DFT results

HSE06@PBE predicts that a (001)-oriented surface of NaCl (14.0 Å film) has an ionization energy of 7.72 eV. Measurements on NaCl (Fm-3m) find an ionisation energy of 8.54 eV (photoelectric threshold). AM05 gives a tin atom occupying a germanium lattice site (Sn_Ge) in GeCu2O4 (C2/c) (1 in 4) (remark: doubtful) a calculated max. energy gap near E_F of 0.431 eV.